r2SCAN gives cubic BN (F-43m) with C on 6.25% of the N sites (5.3×10²¹ cm⁻³) (periodic array of neutral dopants, at the undoped r2SCAN lattice, no spin-orbit coupling) (remark: not checked against measurements) a retained spectral weight (unfolded band, Fermi surface) of 65 %, a C contribution to the band at the Fermi level of 18 % and a replaced-atom character of the undoped band at the Fermi surface of 5.2 %.
LAK on r2SCAN geometries predicts that AlAs (space group F-43m) doped with Cd to 1.4×10²¹ cm⁻³ (6.25% substitution of Al) (periodic array of neutral dopants, at the undoped r2SCAN lattice, no spin-orbit coupling) (remark: not checked against measurements) has a retained spectral weight (unfolded band, Fermi surface) of 60 %, a Cd contribution to the band at the Fermi level of 8.7 % and a replaced-atom character of the undoped band at the Fermi surface of 1.2 %.
TASK on r2SCAN geometries predicts that Zn₂SnO₄ (P₄₁₂₂) doped with 3.1×10^21 cm^-3 Sb on Zn sites (12.5% substitution) (periodic array of neutral dopants, site beside 4 O, at the undoped r2SCAN lattice, site symmetry 2, no spin-orbit coupling) (remark: not checked against measurements) has a retained spectral weight (unfolded band, Fermi surface) of 66 %, a Sb contribution to the band at the Fermi level of 11 % and a replaced-atom character of the undoped band at the Fermi surface of 3.1 %.
TASK on r2SCAN geometries predicts that Ga-site-doped GaN (P63mc, [Zr]/([Zr]+[Ga]) = 6.25%, N_Zr = 2.7×10²¹ cm⁻³) (periodic array of neutral dopants, at the undoped r2SCAN lattice, no spin-orbit coupling) (remark: not checked against measurements; dopant states pin the Fermi level, so the carrier count is an estimate) has a spectral weight kept by the unfolded band (conduction band, at the level that 0.5 electrons per dopant would reach) of 81 %, a share of the band on Zr (conduction band, at the level that 0.5 electrons per dopant would reach) of 6.7 % and a share of the band on the replaced atom before doping (conduction band, at the level that 0.5 electrons per dopant would reach) of 2.3 %.
r2SCAN predicts that CdTe (F-43m) with Cl on 6.25% of the Te sites (9.0×10²⁰ cm⁻³) (periodic array of neutral dopants, at the undoped r2SCAN+rVV10 lattice, no spin-orbit coupling) (remark: not checked against measurements) has a retained spectral weight (unfolded band, Fermi surface) of 64 %, a Cl contribution to the band at the Fermi level of 4.3 % and a replaced-atom character of the undoped band at the Fermi surface of 2.8 %.
TASK on r2SCAN geometries gives SiGe (F-43m) with Zn replacing 3.12% of the Si atoms (7.3×10²⁰ cm⁻³) (ordered alloy, periodic array of neutral dopants, at the undoped r2SCAN lattice, no spin-orbit coupling) (remark: not checked against measurements; the band is ill-defined at some k-points) a retained spectral weight (unfolded band, Fermi surface) of 64 %, a Zn contribution to the band at the Fermi level of 9.0 % and a replaced-atom character of the undoped band at the Fermi surface of 1.2 %.
LAK on r2SCAN geometries gives Si₃Ge:In (P-4m2, [In] = 1.9×10²⁰ cm⁻³, 0.521% of Si sites) (ordered alloy, periodic array of neutral dopants, site beside 2 Si and 2 Ge, at the undoped r2SCAN lattice, site symmetry mm2, no spin-orbit coupling) (remark: not checked against measurements; another form is close in energy, and other methods may prefer it) a retained spectral weight (unfolded band, Fermi surface) of 54 %, an In contribution to the band at the Fermi level of 7.0 % and a replaced-atom character of the undoped band at the Fermi surface of 0.3 %.
HSE06 on r2SCAN geometries gives arsenic-doped diamond (Fd-3m, 0.781% of C sites substituted, 1.4×10²¹ cm⁻³) (periodic array of neutral dopants, at the undoped r2SCAN lattice, no spin-orbit coupling) (remark: not checked against measurements) a retained spectral weight (unfolded band, Fermi surface) of 56 %, an As contribution to the band at the Fermi level of 10 % and a replaced-atom character of the undoped band at the Fermi surface of 0.8 %.